Simulation summary

compound	symmetry	case	functional	remark	surface energy [J/m²]
CsNiBr₃ (cesium nickel bromide)	P6₃/mmc, No. 194	(11-20) surface plane, 11.1 Å film	HSE06	-	0.14
intermetallic TiV₃	Cmcm, No. 63	(001) surface plane, 8.4 Å film	MEAM (force field)	-	2.56
GdMn₂Si₂ (gadolinium manganese silicide)	I4/mmm, No. 139	(100) surface plane, 5.8 Å film	HSE06	doubtful: it includes the strain energy of another functional's geometry	1.63
Fe₄CoSi (iron cobalt silicide)	P4/mmm, No. 123	(110) surface plane, 7.9 Å film	N12	doubtful: it includes the strain energy of another functional's geometry	2.36